Calculated properties

Hf<sub>3</sub>VC<sub>4</sub> in Pm-3m, #221, neutral missing vanadium atom, vs. pure elements, 32 atoms/cell; BEEF-vdW (remark: doubtful: it includes the strain energy of another functional's geometry); defect formation enthalpy ΔH<sub>f</sub> 5.09 eV
ScGa3Al2N6 in P-4m2, neutral Ga vacancy (site 1 of 2), 48-atom cell, from the pure elements; HSE06 (remark: doubtful: the cell, or its vacuum, may be too small for this result); defect formation enthalpy ΔH<sub>f</sub> 6.83 eV
SrZn<sub>2</sub>GeSi in I4mm, #107, neutral missing Sr atom, vs. pure elements, 25 atoms/cell; PBEsol; defect formation enthalpy ΔH<sub>f</sub> 2.78 eV
Ru<sub>5</sub>CoAl<sub>6</sub> in P4/mmm, #123, neutral antisite Co on the Ru sublattice (site 2 of 3), vs. pure elements, 24 atoms/cell; HSE06 (remark: doubtful: it includes the strain energy of another functional's geometry); defect formation enthalpy ΔH<sub>f</sub> 0.88 eV
Ca3Cu2Zn2P4 in P-3m1, neutral H interstitial, 44-atom cell, from the pure elements; r²SCAN (remark: doubtful); defect formation enthalpy ΔH<sub>f</sub> 0.59 eV
Ni<sub>5</sub>AgIn<sub>9</sub> in P31m, #157, neutral antisite In on the Ni sublattice (next to 8 In and 3 Ni), vs. pure elements, 30 atoms/cell; SOGGA (remark: doubtful: it includes the strain energy of another functional's geometry); defect formation enthalpy ΔH<sub>f</sub> 1.47 eV
Na2ScCrO4 in P2/m, neutral O vacancy (3-fold site), 32-atom cell, from the pure elements; LDA (remark: doubtful: it includes the strain energy of another functional's geometry); defect formation enthalpy ΔH<sub>f</sub> 6.08 eV
La<sub>8</sub>P<sub>3</sub>Se<sub>5</sub> in R-3m, #166, neutral missing Se atom (site 3 of 3), vs. pure elements, 32 atoms/cell; PBEsol; defect formation enthalpy ΔH<sub>f</sub> 4.58 eV
Sc<sub>2</sub>IrPtIn<sub>4</sub> in Amm2, #38, neutral missing In atom (12-fold site), vs. pure elements, 24 atoms/cell; rMS-RPBEl (remark: doubtful: it includes the strain energy of another functional's geometry); defect formation enthalpy ΔH<sub>f</sub> 1.89 eV
ScCu<sub>8</sub>Sn<sub>3</sub> in P3m1, #156, neutral missing Cu atom (site 3 of 4), vs. pure elements, 36 atoms/cell; PBEsol; defect formation enthalpy ΔH<sub>f</sub> 0.80 eV
Hf3S3Se2Te, neutral Hf vacancy (next to 5 S and 1 Se) in a sheet, 27-atom cell, from the pure elements; PET-OMAD-S (machine-learned potential); defect formation enthalpy ΔH<sub>f</sub> 6.34 eV
HfNb<sub>3</sub>C<sub>2</sub>N<sub>2</sub> in Cm, #8, neutral antisite C on the N sublattice (next to 2 Hf and 4 Nb), vs. pure elements, 32 atoms/cell; r²SCAN; defect formation enthalpy ΔH<sub>f</sub> 1.57 eV